crystal & case & method & remark & result \\
\hline
amorphous InGaZnO$_4$ generated with a cooling rate of 270 K/ps & O atom (neighbours Zn at 1.98 Å (which has 5 O), In at 2.05 Å (4 O), In at 2.13 Å (5 O); 2.74 Å from the defect) at interstitial H (charge -1; as H on metal; nearest metals Zn at 1.7 Å, In at 1.9 Å, Ga at 2.9 Å, In at 3.1 Å and Ga at 3.5 Å) & LAK on r²SCAN geometries & such values missed their lab check; a learned potential made the glass; usually not the lowest form at this charge; includes a lasting rearrangement of the glass & ¹⁷O quadrupole coupling C_Q (eQV_zz/h) 5.37 MHz; quadrupolar asymmetry parameter η$_Q$ 0.71 \\
reaction AlH2(acac)* → AlH(acac)* + H* on Ir(111) & acac: acetylacetonate & r²SCAN+rVV10//rev-vdW-DF2 & the same calculation in rev-vdW-DF2 missed its lab check; a bond is so stretched that an adsorbate may be little more than its pieces & E$_a$ from the adsorbed reactant 0.10 eV \\
Ge at the Σ3 (112)[1-10] symmetric tilt grain boundary in bcc Mo & substituting on the most open Mo site, one solute atom per 0.73 nm² & r2SCAN meta-GGA & this method missed its lab check & E$_{seg}$ vs. substitutional solute in bulk Mo (E$_{seg}$ < 0: segregation favored) -0.10 eV \\
gas-phase electron-impact dissociative ionization H$_2$NCH$_2$CH$_2$NH$_2$ + e⁻ → NH$_2$CH$_2$CH$_2$NH⁺ (rearranged) + H + 2e⁻ & parent molecule: ethylenediamine & ωB97M-V//ωB97X-D3(BJ) & - & E$_{th}$ (thermochemical, 0 K) 9.18 eV \\
layered hexagonal Al$_{0.83}$Sc$_{0.17}$N alloyed with Ga (50% of the cation sublattice), flat layers imposed & zero external stress, random alloy modelled by one Ga$_{24}$Al$_{16}$Sc$_8$N$_{48}$ SQS & DFT-LDA & - & cell length a 3.350 Å; c-axis lattice parameter 4.399 Å \\
one Re atom on free-standing nanoporous graphene with a pore made by removing one carbon hexagon, its 6 rim atoms replaced by N & - & RPBE on r²SCAN+rVV10 geometries & the same calculation in r2SCAN+rVV10 missed its lab check & most favorable site energy, adatom on the perfect sheet as reference -4.19 eV \\
reaction TiCl4* + Si* → TiCl3* + SiCl* on Si/Ti-terminated C54-TiSi2(131) (axes a < b < c) & - & harmonic transition-state theory on rev-vdW-DF2 & this method missed its lab check on barriers; the barrier may be too low, as DFT didn't follow the whole path & log10(k$_f$/s⁻¹) at 200 °C, per site at unit coverages 3.0; log10(k$_f$/s⁻¹) at 300 °C, per site at unit coverages 4.7; log10(k$_f$/s⁻¹) at 400 °C, per site at unit coverages 5.9; log10 k$_b$ (s⁻¹ per site, unit coverages) at 300 °C 4.1 \\
aqueous-phase reaction in which H$_2$O$_2$ oxidizes the Si-H bond of a Si(GeH$_3$)$_2$(SiH$_3$)-H cluster used to model SiGe & 3 extra explicit H2O, [etchant] = 1 M, multistep oxidation pathway & ωB97M-V/SMD//B3LYP-D4 & this method missed its lab check & ΔG$_{RC}$ relative to isolated reactants (T = 25 °C) 30.4 kJ mol⁻¹; Gibbs free energy change for forming the intermediate adduct from the separated reactants at 25 °C 106.4 kJ mol⁻¹; ΔG(TS2) vs. separated reactants (H–O forming, Si–H and O–O breaking, 25 °C) 144.3 kJ mol⁻¹; Gibbs free energy of the product complex relative to the separated reactants at 25 °C -383.0 kJ mol⁻¹ \\